Within DFT-r2SCAN, N1 Rh3 Zr5 (space group #193) is found to have a mass density of 8.42 g/cm3, an E_compound − E_competing phases of 64 meV per atom, an atomisation energy per atom of 6.50 eV per atom and a density of states at the Fermi energy of 0.69 per eV per atom. Within DFT-r2SCAN, Pd2SnTe6 (space group P-3m1) is found to have a cell volume per atom of 27.2 Å³/atom. ullmannite-type PdSbTe was studied in r2SCAN with spin-orbit coupling, where its average spin splitting at the Fermi level (r2SCAN) equals 35 meV. Within r2SCAN+rVV10, Br3 Cs1 I3 (space group #1) is found to have a cell volume per atom of 41.4 Å³/atom. BiRhO3 (space group R3c) was studied in DFT-r2SCAN, where its magnetic moment equals 0.00 μ_B/atom. Cu5 La1 O1 P1 (space group #139) was studied in r2SCAN+rVV10, where its magnetic moment equals 0.00 μ_B/atom. Within DFT-r2SCAN, Be1 Ga2 Se4 (space group #121) is found to have a DOS effective mass of electrons m_de of 0.22 m₀, an electron effective mass in the lightest direction of 0.17 m₀, a heaviest principal electron mass of 0.27 m₀, an interband spacing to the next-higher band at the electron band edge of 1.24 eV, a hole density-of-states effective mass of 1.64 m₀ and a smallest principal effective mass of holes of 0.70 m₀. Bi1 Cl2 In1 S2 (space group #11) was studied in DFT-r2SCAN, where its electron effective mass equals 0.40 m₀. LiCu2Al (space group Fm-3m) was studied in anisotropic Eliashberg theory in PBEsol, where its critical temperature within the anisotropic Migdal–Eliashberg formalism equals 0.0 K. Rh6GeBiAs3 (space group P-6m2) was studied in DFT-r2SCAN, where its E_f equals -0.44 eV per atom. N1 Sb2 Th1 (space group #139) was studied in r2SCAN+rVV10, where its calculated band gap equals 0.00 eV. As1 Ca1 Na1 (space group #62) was studied in DFT-r2SCAN, where its E_f equals -1.02 eV per atom.